First-principles data

| Crystal | Space group | Case | Theory | Remark | Result |
|---|---|---|---|---|---|
| B2 ZnGd | - | at 4 GPa | DFT-LDA | doubtful | N(E) within ~0.2 eV of E_F 1.066 states/eV per atom; average Fermi velocity 3.081 10⁵ m/s |
| Ti4VCN4 | Immm | -0.5% biaxial strain in the (001) plane | GGA-PBEsol | - | N(E) within ~0.2 eV of E_F 0.441 states/eV per atom; energy relative to the unstrained structure 0.962 meV atom⁻¹; mean in-plane stress (negative in compression) -3.259 GPa |
| CuPt-ordered Ga2SbAs | R3m, no. 160 | - | DFT-LDA | doubtful | N(E) within ~0.2 eV of E_F 0.023 states/eV per atom |
| rhombohedral PbSiBi2 | R3m, no. 160 | - | rVV10 | - | N(E) within ~0.2 eV of E_F 0.483 states/eV per atom; average Fermi velocity 6.523 10⁵ m/s |
| trigonal Si3CGe2 | P3m1, no. 156 | -1.5% biaxial strain in the (10-10) plane, other dimensions held | GGA-PBEsol | - | N(E) within ~0.2 eV of E_F 0.152 states/eV per atom; mean in-plane stress (negative in compression) -3.927 GPa |
| B3 hafnium nitride | - | - | GGA-PBEsol | - | N(E) within ~0.2 eV of E_F 0.319 states/eV per atom; average Fermi velocity 7.473 10⁵ m/s |
| trigonal NbNaO2 | P3m1, no. 156 | - | optB88-vdW | - | N(E) within ~0.2 eV of E_F 0.515 states/eV per atom |
| orthorhombic CSi2 | Imma, no. 74 | - | GGA-PBEsol | - | N(E) within ~0.2 eV of E_F 0.275 states/eV per atom; Hill-averaged shear modulus G_H 65.87 GPa; Young's modulus E in the Hill approximation 173.1 GPa |